According to DFT (r2SCAN), Ba2Pd2Cu15 (R-3m, rhombohedral) has a unscreened plasma energy of free electrons of 3.89 eV, a least unscreened plasma energy over polarisations of 3.61 eV, a plasmonic quality −ε1/ε2 at 633 nm of 0.50, a sunlight absorbed by an opaque piece of 35 %, a daylight through a 10 nm film of 31 % and a width of hyperbolic range of 0.00 eV.
At the DFT (r2SCAN) level, Ta4GaC2As (P-6m2, hexagonal) shows a unscreened plasma energy of free electrons of 4.63 eV, a least unscreened plasma energy over polarisations of 2.50 eV, a lowest plasmon of 21.86 eV, a sunlight absorbed by an opaque piece of 44 %, a daylight through a 10 nm film of 25 % and a width of hyperbolic range of 0.10 eV.
According to DFT (r2SCAN), Sr3PtZn (P2_1/m, monoclinic) has a unscreened plasma energy of free electrons of 3.16 eV, a least unscreened plasma energy over polarisations of 2.89 eV, a lowest plasmon of 7.51 eV, a plasmonic quality −ε1/ε2 at 633 nm of 0.64, a sunlight absorbed by an opaque piece of 44 % and a daylight through a 10 nm film of 53 %.
According to DFT (r2SCAN), Re6RhPt (P-6m2, hexagonal) has a unscreened plasma energy of free electrons of 4.92 eV, a least unscreened plasma energy over polarisations of 4.55 eV, a sunlight absorbed by an opaque piece of 40 %, a daylight through a 10 nm film of 16 %, a width of hyperbolic range of 0.00 eV and a mean interband ε2 from 800 to 2500 nm of 45.
According to DFT (r2SCAN), Mg3Ag2Ga4 (C2/m, monoclinic) has a unscreened plasma energy of free electrons of 5.28 eV, a least unscreened plasma energy over polarisations of 4.43 eV, a lowest plasmon of 12.86 eV, a plasmonic quality −ε1/ε2 at 633 nm of 0.19, a sunlight absorbed by an opaque piece of 30 % and a daylight through a 10 nm film of 12 %.
According to DFT (r2SCAN), HfCoNiZn (F-43m, cubic) has a unscreened plasma energy of free electrons of 3.88 eV, a lowest plasmon of 14.93 eV, a sunlight absorbed by an opaque piece of 45 %, a daylight through a 10 nm film of 24 % and a mean interband ε2 from 800 to 2500 nm of 31.
At the r2SCAN+rVV10 level, Ba4InI2Br (P2/m, monoclinic) shows a unscreened plasma energy of free electrons of 1.87 eV, a least unscreened plasma energy over polarisations of 1.76 eV, a lowest plasmon of 10.06 eV, a sunlight absorbed by an opaque piece of 66 %, a daylight through a 10 nm film of 64 % and a width of hyperbolic range of 0.00 eV.
At the r2SCAN+rVV10 level, CaC18 (P-62m, hexagonal) shows a unscreened plasma energy of free electrons of 4.42 eV, a least unscreened plasma energy over polarisations of 0.27 eV, a lowest plasmon of 6.30 eV, a plasmonic quality −ε1/ε2 at 633 nm of 0.71, a sunlight absorbed by an opaque piece of 50 % and a daylight through a 10 nm film of 80 %.
At the DFT (r2SCAN) level, Ba2Ag15Sn2 (R-3m, rhombohedral) shows a unscreened plasma energy of free electrons of 3.67 eV, a least unscreened plasma energy over polarisations of 3.34 eV, a lowest plasmon of 7.83 eV, a plasmonic quality −ε1/ε2 at 633 nm of 1.2, a sunlight absorbed by an opaque piece of 27 % and a daylight through a 10 nm film of 35 %.
At the DFT (r2SCAN) level, Ca2Zn3GaGe4 (P-4m2, tetragonal) shows a unscreened plasma energy of free electrons of 5.00 eV, a least unscreened plasma energy over polarisations of 0.97 eV, a lowest plasmon of 14.01 eV, a sunlight absorbed by an opaque piece of 40 %, a daylight through a 10 nm film of 18 % and a width of hyperbolic range of 0.84 eV.
According to DFT (r2SCAN), YCrC2 (P6_3/mmc, hexagonal) has a unscreened plasma energy of free electrons of 3.06 eV, a lowest plasmon of 10.27 eV, a sunlight absorbed by an opaque piece of 53 %, a daylight through a 10 nm film of 33 % and a mean interband ε2 from 800 to 2500 nm of 21.
At the DFT (r2SCAN) level, Sc2IrSi2 (C2/m, monoclinic) shows a unscreened plasma energy of free electrons of 2.65 eV, a least unscreened plasma energy over polarisations of 2.19 eV, a lowest plasmon of 18.25 eV, a sunlight absorbed by an opaque piece of 51 %, a daylight through a 10 nm film of 28 % and a width of hyperbolic range of 0.00 eV.